Computed values

amorphous Zr2Al2O7, reaction Zr-O + H2 → Zr-H + H-O of one molecule with one Zr-O bond, mean over 3 typical bonds by rev-vdW-DF2 on r²SCAN+rVV10 geometries (remark: barely checked against measurements; a learned potential made the glass; probably about 0.2 eV too low, to judge by coupled cluster on molecules; the search is unsure in glasses with a metal; at some sites the attacked bond doesn't fully break; at some sites a higher saddle may lie on the way) -> ΔE‡ (relative to the separated gas molecule and glass) 2.44 eV
Si(100)-(2×1), with one Cl on each dimer atom, etch step (*Ge)2(*GeCl)SiCl + Cl(g) → (*Ge)(*GeCl)SiCl2 + *Ge• (Cl• breaking the Si-Ge back bond, from the Si side; Ge in place of three of the site's Si neighbours), 1.18 nm² cell by r²SCAN+rVV10 (remark: this method missed its lab check on barriers; its electronic state is in doubt; semilocal DFT tends to lower or remove radicals' barriers; the saddle covers only part of the step; the saddle may be that of another motion; without the halogen atom's spin-orbit coupling) -> transition state energy with respect to the separated reactants -1.06 eV
Si3N4 (amorphous, surface NH2: 4.3 nm⁻², surface NH: 4.3 nm⁻²), etch step (*N)3SiF + HF(g) + HF(g) → (*N)2SiF2 + *NH + HF(g) (HF breaking the Si-N back bond, with a second HF as the proton's relay), fourfold-coordinated Si, initially 1.61 Å from F and 1.74/1.74/1.75 Å from its N neighbors, 1.74 Å bond dissociates, 1.16 nm² simulation cell by r²SCAN+rVV10 (remark: this method missed its lab check on barriers; a barrierless path may exist; a higher saddle may lie on the way; a lower path may exist; its edge-sharing tetrahedra may be unusually reactive; one patch of a glass that a learned potential made; one site of one small amorphous model; the surface is metastable, as it has a lower form) -> TS energy relative to isolated reactants 0.37 eV, reverse activation energy relative to the adsorbed products 2.05 eV
clean InN(0001)-(2×2) surface with In adatoms, reaction Si2H6(g) → SiH3* + SiH3* (dissociative adsorption; SiH3 goes to the In adatom and SiH3 to the In rest atom) at an adatom and the nearest rest atom (bare In and bare In), periodic surface cell, 1.30 nm² by HSE06-D3(BJ)//r²SCAN+rVV10 (remark: r2SCAN+rVV10 missed its lab check on barriers; a lower path may exist; its electronic state is in doubt) -> E_TS relative to separated reactants 0.28 eV, energy barrier of the reverse step 1.45 eV
amorphous HfSiO4, reaction Si-O + NH3 → Si-NH2 + H-O of one molecule with one Si-O bond, at one 1.59 Å bond picked for a low product, with the attacked Si bonded to 4 O, and the leaving O to 1 Si and 1 Hf at an angle of 103° to the bond by r²SCAN on r²SCAN+rVV10 geometries (remark: barely checked against measurements; a learned potential made the glass; probably about 0.2 eV too low, to judge by coupled cluster on molecules; the search is unsure in glasses with a metal; the highest of 2 saddles) -> ΔE‡ (relative to the separated gas molecule and glass) 0.96 eV, energy barrier relative to the most stable pre-reaction complex at the bond 1.08 eV
amorphous phase of Ta2O5, reaction Ta-O + CH3OH → Ta-OCH3 + H-O of one molecule with one Ta-O bond, arithmetic mean across 3 typical bonds by r²SCAN+rVV10 (remark: barely checked against measurements; a learned potential made the glass; probably about 0.2 eV too low, to judge by coupled cluster on molecules; the search is unsure in glasses with a metal; at some sites the attacked bond doesn't fully break; a higher saddle may lie on the way; the search may have missed a lower form; at some sites it includes a lasting rearrangement of the glass) -> ΔE‡ (relative to the separated gas molecule and glass) 1.92 eV
OSG network (SiCOH) of composition Si22C22O33H66 with as many CH3 groups as silicon atoms, reaction Si-O + H2S → Si-SH + H-O of one molecule with one Si-O bond, arithmetic mean across 3 typical bonds by PBE0-D3(BJ) on r²SCAN+rVV10 geometries (remark: barely checked against measurements; the glass is a bond-switching model; probably about 0.2 eV too low, to judge by coupled cluster on molecules; at some sites a higher saddle may lie on the way) -> ΔE‡ (relative to the separated gas molecule and glass) 1.71 eV, energy barrier relative to the most stable pre-reaction complex at the bond 2.01 eV
a-SiO2 with Si-CH3 species at an areal density of 4.1 nm⁻², etch step (*O)2Si(CH3)2 + HF(g) + HF(g) → (*O)SiF(CH3)2 + *OH + HF(g) (HF breaking the Si-O back bond, with a second HF as the proton's relay), central Si with r(Si–O) = 1.64, 1.65 Å and r(Si–C) = 1.84, 1.85 Å before reaction, scissile bond 1.65 Å, A_cell = 1.45 nm² by HSE06-D3(BJ)//r²SCAN+rVV10 with a CCSD(T) cluster correction (remark: r2SCAN+rVV10 missed its lab check on barriers; may include the release of crowding strain; one patch of a glass that a learned potential made; one site of one small amorphous model) -> TS energy relative to isolated reactants 0.45 eV
amorphous phase of Y2Si2O7, reaction Si-O + HF → Si-F + H-O of one molecule with one Si-O bond, minimum encountered when sampling such bonds by PBE0-D3(BJ) on r²SCAN+rVV10 geometries (remark: barely checked against measurements; a learned potential made the glass; probably about 0.2 eV too low, to judge by coupled cluster on molecules; the search is unsure in glasses with a metal; the molecule may have easier ways to react; the attacked bond doesn't fully break) -> ΔE‡ (relative to the separated gas molecule and glass) 0.10 eV
organosilicate glass (SiCOH) with one methyl group to three Si (modelled as Si30C10O55H30), reaction Si-CH3 + CH3OH → Si-OCH3 + CH4 of one molecule with one Si-CH3 bond, at one 1.84 Å bond picked as typical, with the attacked Si bonded to 3 O and 1 C, and the leaving C to 3 H and 1 Si at angles of 109°, 111° and 112° to the bond by rev-vdW-DF2 on r²SCAN+rVV10 geometries (remark: barely checked against measurements; the glass is a bond-switching model; probably about 0.2 eV too low, to judge by coupled cluster on molecules) -> ΔE‡ (relative to the separated gas molecule and glass) 1.54 eV, energy barrier relative to the most stable pre-reaction complex at the bond 1.85 eV
amorphous GeSe, reaction Ge-Se + H2O → Ge-OH + H-Se of one molecule with one Ge-Se bond, at one 2.47 Å bond picked as typical, with the attacked Ge bonded to 2 Se and 2 Ge, and the leaving Se to 3 Ge at angles of 111° and 116° to the bond by rev-vdW-DF2 on r²SCAN+rVV10 geometries (remark: barely checked against measurements; a learned potential made the glass; probably about 0.2 eV too low, to judge by coupled cluster on molecules) -> ΔE‡ (relative to the separated gas molecule and glass) 1.41 eV, energy barrier relative to the most stable pre-reaction complex at the bond 1.58 eV
amorphous SiO2 with one OH group to six Si (modelled as Si36O75H6), reaction Si-O + CH3OH → Si-OCH3 + H-O of one molecule with one Si-O bond, at one 1.61 Å bond picked as typical, with the attacked Si bonded to 4 O, and the leaving O to 2 Si at an angle of 156° to the bond by r²SCAN on r²SCAN+rVV10 geometries (remark: barely checked against measurements; the glass is a bond-switching model; probably about 0.2 eV too low, to judge by coupled cluster on molecules) -> ΔE‡ (relative to the separated gas molecule and glass) 1.90 eV, energy barrier relative to the most stable pre-reaction complex at the bond 2.04 eV
amorphous phase of GeSe2, reaction Se-Se + HBr → Se-Br + H-Se of one molecule with one Se-Se bond, representative site, Se–Se bond 2.35 Å, attacked Se bound to 1 Se and 1 Ge, leaving Se bound to 1 Se and 1 Ge at 91° to the bond by rev-vdW-DF2 on r²SCAN+rVV10 geometries (remark: barely checked against measurements; a learned potential made the glass; probably about 0.2 eV too low, to judge by coupled cluster on molecules; includes a lasting rearrangement of the glass) -> ΔE‡ (relative to the separated gas molecule and glass) 0.70 eV
organosilicate glass (SiCOH) with 25% of its bridges as Si-CH2-Si (Si32C16O48H32 model), reaction Si-O + CH3OH → Si-OCH3 + H-O of one molecule with one Si-O bond, at a typical Si–O–Si linkage of 128°, breaking bond 1.62 Å, target Si bonded to 4 O, leaving O to 2 Si by PBE0-D3(BJ) on r²SCAN+rVV10 geometries (remark: barely checked against measurements; the glass is a bond-switching model; probably about 0.2 eV too low, to judge by coupled cluster on molecules) -> ΔE‡ (relative to the separated gas molecule and glass) 1.77 eV, energy barrier relative to the most stable pre-reaction complex at the bond 2.28 eV
adsorbate-free Ti(0001), reaction TiCl4 → TiCl3* + Cl* (dissociative adsorption), periodic surface cell, 1.19 nm² by rev-vdW-DF2//r²SCAN+rVV10 (remark: r2SCAN+rVV10 missed its lab check on barriers; its electronic state is in doubt; other bonds change too; r2SCAN+rVV10's magnetism here may be an artefact) -> E_TS relative to separated reactants -5.27 eV, energy barrier of the reverse step 0.30 eV
SiOCN glass (H atomic fraction 11%, model stoichiometry Si40O40N18C10H14), reaction Si-N + CH3OH → Si-OCH3 + H-N of one molecule with one Si-N bond, single representative site, d(Si–N) = 1.72 Å, attacked Si coordination: 2 O + 2 N, leaving N coordination: 3 Si, ∠Si–N–Si = 122° and 127° to the breaking bond by r²SCAN on r²SCAN+rVV10 geometries (remark: barely checked against measurements; the glass is a bond-switching model; other bonds change too; probably about 0.2 eV too low, to judge by coupled cluster on molecules; the attacked bond doesn't fully break) -> ΔE‡ (relative to the separated gas molecule and glass) 2.81 eV, energy barrier relative to the most stable pre-reaction complex at the bond 2.64 eV
amorphous SiO_x (x = 1.75) in a supercell of composition Si40O70, reaction Si-Si + HCl → Si-Cl + H-Si of one molecule with one Si-Si bond, one typical bond, r = 2.29 Å, attacked Si with CN_O = 3 and CN_Si = 1, leaving Si with CN_O = 3 and CN_Si = 1, leaving-atom angles to the bond 108°/109°/111° by rev-vdW-DF2 on r²SCAN+rVV10 geometries (remark: barely checked against measurements; the glass is a bond-switching model; other bonds change too; probably about 0.2 eV too low, to judge by coupled cluster on molecules) -> ΔE‡ (relative to the separated gas molecule and glass) 1.80 eV, energy barrier relative to the most stable pre-reaction complex at the bond 2.21 eV
hydroxylated anatase TiO2(001) with 4.7×10¹⁴ cm⁻² terminal OH groups, reaction (O)2Ti(NMe2)2* + H2O → (O)2Ti(NMe2)(OH)* + HNMe2 (co-reactant's ligand exchange; following O-H* + Ti(NMe2)4 → O-Ti(NMe2)3* + HNMe2 and then O-H* + O-Ti(NMe2)3* → (O)2Ti(NMe2)2* + HNMe2; the grafted Ti is bonded to two O of the surface), periodic surface cell, 1.28 nm² by r²SCAN+rVV10 (remark: this method missed its lab check on barriers; the starting fragment isn't quite the equation's) -> E_TS relative to separated reactants -0.24 eV, reverse activation energy from the adsorbed products 1.00 eV, overall kinetic barrier for reaction and desorption (largest cumulative climb between any state and a later one) 0.98 eV
amorphous phase of Hf2Si2O5N2, reaction Si-O + H2 → Si-H + H-O of one molecule with one Si-O bond, a single typical 1.63 Å bond between the attacked Si (bound to 1 O, 3 N) and the leaving O (bound to 2 Si, bond angle 132°) by PBE0-D3(BJ) on r²SCAN+rVV10 geometries (remark: barely checked against measurements; a learned potential made the glass; probably about 0.2 eV too low, to judge by coupled cluster on molecules; the search is unsure in glasses with a metal; the highest of 2 saddles; the attacked bond doesn't fully break; a higher saddle may lie on the way; the search may have missed a lower form) -> ΔE‡ (relative to the separated gas molecule and glass) 2.20 eV, energy barrier relative to the most stable pre-reaction complex at the bond 2.45 eV
amorphous phase of In2O3, reaction In-O + NH3 → In-NH2 + H-O of one molecule with one In-O bond, at one 2.21 Å bond chosen for a low-lying TS, where the attacked In has 5 O neighbors and the leaving O has 4 In, at 86°, 94° and 146° to the bond by r²SCAN on r²SCAN+rVV10 geometries (remark: barely checked against measurements; a learned potential made the glass; other bonds change too; probably about 0.2 eV too low, to judge by coupled cluster on molecules; the search is unsure in glasses with a metal; counted from a lower form of the glass) -> ΔE‡ (relative to the separated gas molecule and glass) 1.03 eV
borosilicate glass with an atomic ratio B:Si = 4:15 (modeled as Si30B8O72), reaction Si-O + NH3 → Si-NH2 + H-O of one molecule with one Si-O bond, arithmetic mean across 3 typical bonds by rev-vdW-DF2 on r²SCAN+rVV10 geometries (remark: barely checked against measurements; the glass is a bond-switching model; probably about 0.2 eV too low, to judge by coupled cluster on molecules) -> ΔE‡ (relative to the separated gas molecule and glass) 1.44 eV
amorphous Y2O3, reaction Y-O + NH3 → Y-NH2 + H-O of one molecule with one Y-O bond, at one 2.19 Å bond picked for a low transition state, with the attacked Y bonded to 6 O, and the leaving O to 3 Y at angles of 113° and 124° to the bond by PBE0-D3(BJ) on r²SCAN+rVV10 geometries (remark: barely checked against measurements; a learned potential made the glass; other bonds change too; probably about 0.2 eV too low, to judge by coupled cluster on molecules; the search is unsure in glasses with a metal; the attacked bond doesn't fully break; includes a lasting rearrangement of the glass) -> ΔE‡ (relative to the separated gas molecule and glass) -0.28 eV
amorphous phase of Si4O5N2, reaction Si-O + H2 → Si-H + H-O of one molecule with one Si-O bond, minimum encountered when sampling such bonds by rev-vdW-DF2 on r²SCAN+rVV10 geometries (remark: barely checked against measurements; a learned potential made the glass; probably about 0.2 eV too low, to judge by coupled cluster on molecules) -> ΔE‡ (relative to the separated gas molecule and glass) 1.45 eV
amorphous GeS2, reaction S-S + H2 → S-H + H-S of one molecule with one S-S bond, at one 2.06 Å bond picked for a low transition state, for a low product and as typical, with the attacked S bonded to 1 S and 1 Ge, and the leaving S to 1 S and 1 Ge at an angle of 101° to the bond by r²SCAN on r²SCAN+rVV10 geometries (remark: barely checked against measurements; a learned potential made the glass; other bonds change too; probably about 0.2 eV too low, to judge by coupled cluster on molecules) -> ΔE‡ (relative to the separated gas molecule and glass) 2.07 eV, energy barrier relative to the most stable pre-reaction complex at the bond 2.08 eV
amorphous phase of TeO2, reaction Te-O + H2O → Te-OH + H-O of one molecule with one Te-O bond, at a typical Te–O–Te linkage of 119°, breaking bond 2.02 Å, target Te bonded to 4 O, leaving O to 2 Te by PBE0-D3(BJ) on r²SCAN+rVV10 geometries (remark: barely checked against measurements; a learned potential made the glass; probably about 0.2 eV too low, to judge by coupled cluster on molecules; the attacked bond doesn't fully break) -> ΔE‡ (relative to the separated gas molecule and glass) 0.95 eV, energy barrier relative to the most stable pre-reaction complex at the bond 0.90 eV
amorphous phase of Al2SiO5, reaction Al-O + NH3 → Al-NH2 + H-O of one molecule with one Al-O bond, single typical site: bond length 1.8 Å, Al under attack with 4 O neighbors, departing O with 3 Al neighbors and angles to the bond of 123° and 127° by PBE0-D3(BJ) on r²SCAN+rVV10 geometries (remark: barely checked against measurements; a learned potential made the glass; other bonds change too; probably about 0.2 eV too low, to judge by coupled cluster on molecules; the search is unsure in glasses with a metal; the attacked bond doesn't fully break) -> ΔE‡ (relative to the separated gas molecule and glass) 2.81 eV